Simulation summary

[HSE06] rutile TiO₂, Nᵢ defect: nearest-neighbour N–O distance, charge state +3 = 1.23 Å, nearest-neighbour N–O distance, charge state -1 = 1.40 Å, nearest-neighbour N–Ti distance, charge state -3 = 1.97 Å
[r2SCAN] Pb2ZrTiO6 (space group R3m), N on O's site, on the 9b site with 1 Zr + 1 Ti + 1 Pb neighbours at a mean 2.19 Å: nearest-neighbour N–O distance, charge state +5 = 1.30 Å, N off-site displacement, q = +5 = 2.16 Å, nearest-neighbour N–O distance, charge state +4 = 1.37 Å, N off-site displacement, q = +4 = 1.84 Å, nearest-neighbour N–Ti distance, charge state -1 = 1.93 Å, N off-site displacement, q = -1 = 0.05 Å
[HSE06] HfZrO4 (space group P-1), interstitial N, an ordered alloy: nearest-neighbour N–O distance, charge state +3 = 1.24 Å, nearest-neighbour N–O distance, charge state +2 = 1.36 Å, nearest-neighbour N–O distance, charge state +1 = 1.42 Å, nearest-neighbour N–O distance, charge state -1 = 1.49 Å